DFT results

compound & symmetry & method & E$_{vac}$ − E$_F$ [eV] \\
\hline
C14 MoBe$_2$(11$\bar{2}$0) & P6$_3$/mmc & r²SCAN & 4.83 \\